r²SCAN gives the (010) surface of Pd4InSi in Pmc21 a workfunction of 4.37 eV.

r²SCAN gives the (012) facet of Ti₄Ge₃Si in P2₁/m, no. 11 a workfunction of 4.06 eV.

r²SCAN gives the (101) facet of V₈Ga in I4/mmm, no. 139 a workfunction of 3.61 eV.

r²SCAN predicts that the (031) facet of Ta₃Al₂Si₄ in Fddd, no. 70 has a workfunction of 4.32 eV.

r²SCAN gives the (112̄4) facet of MnFeGa in P6₃/mmc, no. 194 a workfunction of 4.29 eV.

r²SCAN gives the (100) facet of NbNi₁₂Sb₃ in Pmm2, no. 25 (non-spin-polarized) a workfunction of 4.70 eV.

r²SCAN gives the (101̄1) facet of Pt₃In₄ in R3̄m, no. 166 a workfunction of 4.14 eV.

r²SCAN predicts that the (022̄1) facet of NiPd in R3̄m, no. 166 has a workfunction of 4.70 eV.

r²SCAN gives the (101) surface of HfZr4C4 in C2/m a workfunction of 3.28 eV.

r²SCAN gives the (110) facet of Fe₆GeB₂ in C2/m, no. 12 (alt. termination) a workfunction of 4.86 eV.

When the (100) surface of Fe (Im-3m) is measured, the work function is 4.67 eV (α, single crystal, (100) face, electropolished, cleaned by argon ion bombardment and annealing). r²SCAN predicts that the (100) facet of bcc Fe has a workfunction of 3.73 eV.

r²SCAN predicts that the (114) surface of Pt7InSi2 in I4/mmm has a workfunction of 5.16 eV.

r²SCAN gives the (110) facet of Nb₃P in I4̄, no. 82 a workfunction of 3.51 eV.

r²SCAN gives the (001) facet of FeSb₂ in Pnnm, no. 58 a workfunction of 4.28 eV.

r²SCAN predicts that the (100) facet of FeCo₂Sn₃ in Pmma, no. 51 has a workfunction of 4.14 eV.

r²SCAN predicts that the (010) facet of Fe₃NiP₂ in Pmc2₁, no. 26 has a workfunction of 4.81 eV.

r²SCAN predicts that the (112̄8) facet of Th₂NiP₂ in P6₃/mmc, no. 194 (non-spin-polarized) has a workfunction of 3.02 eV.

r²SCAN predicts that the (011̄2) facet of Ti₂In in P3̄m1, no. 164 has a workfunction of 4.20 eV.

r²SCAN gives the (101) facet of MnFeSi₂ in P2₁, no. 4 a workfunction of 4.98 eV.

r²SCAN gives the (111) facet of Ti₂Co₃Pt₃ in Pmmm, no. 47 a workfunction of 4.49 eV.

r²SCAN predicts that the (131) surface of V3Cr2B6 in Cmmm (no spin) has a workfunction of 4.82 eV.

r²SCAN predicts that the (112) facet of Li₃RhAl₄ in I4/mmm, no. 139 has a workfunction of 3.27 eV.

r²SCAN gives the (110) facet of V₂IrB₂ in Pnnm, no. 58 a workfunction of 4.41 eV.

r²SCAN gives the (001) surface of TaNiB2 in Pnma (no spin) a workfunction of 4.86 eV.

r²SCAN+rVV10 gives the (112) facet of EuPdHg₂ in Cmcm, no. 63 a workfunction of 3.58 eV.

r²SCAN gives the (100) surface of Y2PtZn in P21/m a workfunction of 3.19 eV.

r²SCAN gives the (011̄2) facet of V₃N₂ in R3̄c, no. 167 a workfunction of 3.41 eV.

r²SCAN gives the (112̄3) facet of Rh₂Ge₃ in R3̄c, no. 167 a workfunction of 4.52 eV.

r²SCAN gives the (112) facet of Co₅SiB₂ in I4/mcm, no. 140 a workfunction of 4.42 eV.

r²SCAN gives the (011̄5) facet of ZrNb₇ in R3̄m, no. 166 a workfunction of 3.85 eV.

r²SCAN predicts that the (012) facet of Hf₂NiP in P2₁/m, no. 11 (non-spin-polarized) has a workfunction of 3.78 eV.

r²SCAN gives the (102) surface of MnSn in P4/nmm a workfunction of 4.56 eV.